crystal	symmetry	case	theory	remark	result
Al$_3$In$_3$P$_4$Sb$_2$	No. 1	neutral P monovacancy (site 2 of 4), 24-atom cell, from the pure elements	optPBE-vdW	doubtful: it includes the strain energy of another functional's geometry	formation energy 2.82 eV
monoclinic AlNbO4	C2/m	Zr substituting for Al, 1 in 6	PBEsol	doubtful	energy of substitution 0.37 eV
intermetallic MgScCu$_2$(110) surface	No. 225	4.5 Å film	optB88-vdW	doubtful: it includes the strain energy of another functional's geometry	surface formation energy 1.51 J/m²
ruthenium palladium silicide Ru$_4$PdSi$_5$	No. 123	(110) slab, 4.1 Å film	r2SCAN+SOC	doubtful	density of states N(E) averaged over approximately E$_F$ ± 0.2 eV 0.504 states/eV per atom
Ag$_2$WO$_4$ (silver(I) tungstate)	No. 58	Cd dopant on an Ag site (site 3 of 4), 1 in 16	r2SCAN	-	lattice constant a 6.255 angstrom; cell length b 10.08 angstrom; c-axis length 11.93 angstrom; average of the 2 shortest interatomic distances from the doping site 2.175 angstrom; per-atom volume change ΔV/V$_0$ -0.639 %
yttrium molybdenum nitride YMoN$_3$	No. 11	(010) slab, 3.6 Å film	r2SCAN	-	surface formation energy 1.10 J/m²
intermetallic VRh	No. 123	-	r2SCAN+rVV10	doubtful: it includes the strain energy of another functional's geometry	formation energy -0.40 eV per atom
CuInBrI3	P1	-	PBEsol	-	calculated widest band gap in the vicinity of the Fermi level 1.247 eV; calculated E$_{gap}$ (HOMO-LUMO) 1.247 eV
manganese iron silicide MnFeSi$_2$	No. 225	-	PBEsol+DMFT	-	largest long-lived d-shell local moment in the paramagnetic state 0.255 μ_B; largest instantaneous d-electron local moment 1.751 μ_B
intermetallic PdCu$_8$	-	(100)-oriented film, about 12 Å thick ({110} on the underlying cubic axes), with Ag for the outermost Cu	HSE06	-	calculated band gap 0.00 eV
CaLaAuZn	F-43m	-	PBEsol	-	incompressibility 58 GPa
HfTa2Nb2	R-3m	(0001) surface, 9.5 Å film	r2SCAN	-	E$_{vac}$ − E$_F$ 3.99 eV
Cu2PSe4	I-42m	(101) surface, 4.8 Å film	HSE06	-	E$_{vac}$ − E$_F$ 5.85 eV
yttrium silver sulfide YAgS$_2$	No. 5	(100) slab, 6.6 Å film	LDA	doubtful: it includes the strain energy of another functional's geometry	surface formation energy 0.63 J/m²
SnGe$_3$C	No. 8	-	r2SCAN	-	average volume per atom 19.9 Å^3/atom
cobalt aluminum silicide Co$_2$AlSi$_2$	No. 164	Ir dopant on a Co site, 1 in 18	r2SCAN+rVV10	-	density of states N(E) averaged over approximately E$_F$ ± 0.4 eV 0.315 states/eV per atom